Calculated properties

Formula & Symmetry & Case & Method & Remark & Result \\
\hline
ordered Hf$_{0.5}$Zr$_{0.5}$O$_{2}$ & Pc, #7 & complex formed by La substituting for Zr and Sc substituting for Hf, polar orthorhombic phase, Hf and Zr in alternate (001) planes, charge 0, atom: Zr with 8 O at 2.00 to 2.47 Å, 3.7 Å from the defect & PBEsol ΔSCF on r2SCAN geometries & such values missed their lab check, which had only other elements & Zr 3d core-level shift relative to the perfect crystal 0.12 eV \\
polar orthorhombic (Pca21) HfO$_{2}$ with Y on 3.12% of the cation sites and H on 1.56% of the anion sites & - & stress-free, one quasi-random Hf31YO63H cell, uniform polarization reversal with oxygen crossing the cation planes, through Pbcm & GGA-PBEsol & not checked against measurements & polarization reversal barrier 166.3 meV per formula unit; relative energy of the reversed state (initial state = 0, dopants not redistributed) -0.1 meV per formula unit; P$_{s}$ along c (ΔP/2) 67.2 μC cm⁻² \\